First-principles data

According to r2SCAN, a Si dangling bond (backed by two Si and one Ge, a model of the Pb1 centre) near the interface of SiO2 on biaxially strained Si0.75Ge0.25(001) (in-plane lattice constant of Si) (1.0 Å into the Si0.75Ge0.25 from interface 1, total charge 0, reaction: Si• + H2 → Si-H + H) (remark: one path at one site in one model; only H's modes are counted; the same calculation in HSE06 missed its lab check) has a ZPE(TS) − ZPE(initial state), H isotope of -0.129 eV, a ΔZPE of the forward barrier for D of -0.091 eV, a ΔZPE of the reverse barrier with hydrogen of 0.009 eV, a zero-point contribution to the barrier of the back reaction with deuterium of 0.006 eV, a zero-point energy of the products minus that of the reactants, with hydrogen of -0.138 eV and a ΔZPE of reaction for D of -0.098 eV. At the r2SCAN level, a Si dangling bond (backed by three Si, a model of the Pb1 centre) near the interface of SiO2/Si(001) interface (model 2) (1.1 Å into the Si from interface 2, total charge 0, reaction: Si• + H2 → Si-H + H) (remark: one path at one site in one model; the released atom ends up bonded, not free; only H's modes are counted; the same calculation in HSE06 missed its lab check) shows a ZPE(TS) − ZPE(initial state), H isotope of -0.100 eV, a ΔZPE of the forward barrier for D of -0.071 eV, a ΔZPE of the reverse barrier with hydrogen of -0.118 eV, a zero-point contribution to the barrier of the back reaction with deuterium of -0.083 eV, a zero-point energy of the products minus that of the reactants, with hydrogen of 0.017 eV and a ΔZPE of reaction for D of 0.012 eV. According to r2SCAN, a trivalent silicon defect bonded to three oxygen atoms near the interface of SiO2 on the polar faces of 4H-SiC (4.6 Å into the amorphous SiO2 from interface 1, the Si face, (0001), of 4H-SiC against SiO2, total charge 0, reaction: Si• + HCl → Si-Cl + H) (remark: one path at one site in one model; only H's modes are counted, with one too many at the saddle; not checked against measurements) has a ZPE(TS) − ZPE(initial state), H isotope of -0.090 eV, a ΔZPE of the forward barrier for D of -0.064 eV, a ΔZPE of the reverse barrier with hydrogen of 0.041 eV, a zero-point contribution to the barrier of the back reaction with deuterium of 0.029 eV, a zero-point energy of the products minus that of the reactants, with hydrogen of -0.132 eV and a ΔZPE of reaction for D of -0.093 eV.